First-principles data

| compound | theory | remark | atomic exchange rate per path, adatom with surface atom, at 25 °C [s⁻¹] | atomic exchange rate per path, adatom with surface atom, at 100 °C [s⁻¹] | atomic exchange rate per path, adatom with surface atom, at 250 °C [s⁻¹] | atomic exchange rate per path, adatom with surface atom, at 400 °C [s⁻¹] |
|---|---|---|---|---|---|---|
| single W adatom on a 1-ML pseudomorphic Pd overlayer on Mo(110) | transition-state theory on r2SCAN+rVV10 | not checked against measurements; the adatom is metastable, as it's lower once it enters or rearranges the surface; the added element's arrangement is assumed; the prefactor is assumed, and may be tenfold off | 4.1e+07 | 4.5e+08 | 6.9e+09 | 3.2e+10 |
| a single Cu adatom on Cu(100) with Ga in a quarter of its top layer | transition-state theory on RPBE with r2SCAN+rVV10's prefactor | not checked against measurements; the added element's arrangement is assumed; the prefactor is assumed, and may be tenfold off | 120000 | 3.7e+06 | 1.9e+08 | 1.7e+09 |